Simulation summary

Crystal, Symmetry, Theory, ΔE(VB1–VB2) [eV]
C12H8Br2O4S2, "C2/c, No. 15", r²SCAN+rVV10, 0.14
C9H16O3, "P21, No. 4", r²SCAN+rVV10, 0.00
MgO12Rb4U3, "Im-3m, No. 229", r2SCAN meta-GGA, 0.00
K3TiBr7, Cm, r²SCAN+rVV10, 0.39
As2BaO11Ta2, "R-3m, No. 166", r2SCAN meta-GGA, 0.00
Cs2AgHCl6, P42/mnm, r²SCAN+rVV10, 0.00
CsKHgS2, Cmme, r²SCAN+rVV10, 0.00
B2BiCaGaO7, "Cmm2, No. 35", r2SCAN meta-GGA, 0.11